| crystal | space group | case | functional | result |
|---|---|---|---|---|
| orthorhombic TaNiPdAu | F222 | - | GGA-PBEsol | aggregate shear-wave velocity V_S 2.168 km s⁻¹; elastic-constant Debye temperature T_D 297.2 K |
| monoclinic TiMo2S3Se3 | Cm | sheet, layer count 1 | HSE06+D3 | average nearest-neighbor distance 2.415 Å; geometric thickness (center to center of the outermost atoms) 3.428 Å; a-axis lattice constant 3.253 Å; lattice parameter b 16.94 Å |
| rhombohedral WTi2VC4(11-20) surface | R3m | thickness t = 7.5 Å | r2SCAN+SOC | vacuum work function 4.04 eV |
| monoclinic SrO2(010) surface | C2/c | thickness t = 3.8 Å | r²SCAN | valence band maximum below the vacuum level 4.73 eV |